Computed values

orthorhombic HfRhAl$_{2}$ in Cmcm; r²SCAN; bare Drude plasma energy 4.15 eV; minimum unscreened plasma energy over polarizations 2.95 eV; lowest plasmon frequency 18.22 eV; localised surface plasmon Q factor (−ε$_{1}$/ε$_{2}$) for 633 nm light 0.07; solar absorptance of an opaque sample 43 %; VLT (10 nm film) 27 %
Y5Pd2Sb in I4/mcm; r²SCAN; bare Drude plasma energy 1.92 eV; minimum unscreened plasma energy over polarizations 1.86 eV; lowest plasmon frequency 12.92 eV; localised surface plasmon Q factor (−ε$_{1}$/ε$_{2}$) for 633 nm light 0.33; solar absorptance of an opaque sample 46 %; VLT (10 nm film) 42 %
tetragonal CaYNi$_{4}$Si$_{4}$ in P4/mmm; r²SCAN; bare Drude plasma energy 4.82 eV; lowest plasmon frequency 17.28 eV; localised surface plasmon Q factor (−ε$_{1}$/ε$_{2}$) for 633 nm light 0.37; solar absorptance of an opaque sample 40 %; VLT (10 nm film) 44 %; width of the hyperbolic frequency range 0.00 eV
hexagonal BiZr$_{4}$N$_{2}$S in P-6m2; r²SCAN; bare Drude plasma energy 4.02 eV; minimum unscreened plasma energy over polarizations 3.18 eV; lowest plasmon frequency 18.42 eV; localised surface plasmon Q factor (−ε$_{1}$/ε$_{2}$) for 633 nm light 0.21; solar absorptance of an opaque sample 41 %; VLT (10 nm film) 26 %
tetragonal Zr$_{4}$NiP in P4/mcc; r²SCAN; bare Drude plasma energy 2.78 eV; minimum unscreened plasma energy over polarizations 2.56 eV; lowest plasmon frequency 17.75 eV; localised surface plasmon Q factor (−ε$_{1}$/ε$_{2}$) for 633 nm light 0.06; solar absorptance of an opaque sample 40 %; VLT (10 nm film) 22 %
hexagonal HfCo$_{3}$B$_{2}$ in P6/mmm; r²SCAN; bare Drude plasma energy 4.61 eV; minimum unscreened plasma energy over polarizations 2.91 eV; lowest plasmon frequency 16.15 eV; localised surface plasmon Q factor (−ε$_{1}$/ε$_{2}$) for 633 nm light 0.14; solar absorptance of an opaque sample 39 %; VLT (10 nm film) 23 %
hexagonal LaZnTl in P6$_{3}$/mmc; r²SCAN; bare Drude plasma energy 2.81 eV; minimum unscreened plasma energy over polarizations 2.17 eV; lowest plasmon frequency 11.51 eV; localised surface plasmon Q factor (−ε$_{1}$/ε$_{2}$) for 633 nm light 0.09; solar absorptance of an opaque sample 45 %; VLT (10 nm film) 28 %
CaAu2In in Fm-3m; r²SCAN; bare Drude plasma energy 6.86 eV; lowest plasmon frequency 3.67 eV; width of the transparent window on the high-energy side of the plasmon 0.00 eV; localised surface plasmon Q factor (−ε$_{1}$/ε$_{2}$) for 633 nm light 3.0; solar absorptance of an opaque sample 17 %; VLT (10 nm film) 40 %